r2SCAN with HSE06 band edges gives the Zn$_{Ga}$ defect in α-Ga$_{2}$O$_{3}$ (R-3c) (in the growth that favours it most) a formation energy for E$_{F}$ in the middle of the band gap of 1.34 eV.